DFT-r2SCAN gives SiAs4Te7 (P-3m1) a magnetization M of 0.00 μB per atom.
DFT-PBEsol predicts that Zr3Ni4Sb4 (I-42m) has a magnetization M of 0.00 μB per atom.
DFT-r2SCAN gives O2 Pb1 Y2 (I4/mmm) a magnetization M of 0.00 μB per atom.
r2SCAN+U predicts that hexagonal CoO has a magnetization M of 0.00 μB per atom.
DFT-r2SCAN predicts that Mo3 Si4 Y2 (P2_1/c) has a magnetization M of 0.00 μB per atom.
r2SCAN+rVV10 predicts that Cu2 Li1 Se4 Ta1 (P-42m) has a magnetization M of 0.00 μB per atom.
r2SCAN+U predicts that As1 Ni1 O3 (P-31m) has a magnetization M of 0.00 μB per atom.
DFT-r2SCAN predicts that Rh1 Tc1 Zr2 (Fm-3m) has a magnetization M of 0.00 μB per atom.